Calculated properties

We ran revTPSS on Ba4TeSe3 in Pm-3m and found that its harmonic mean of the directional hole effective masses is 0.463 mₑ.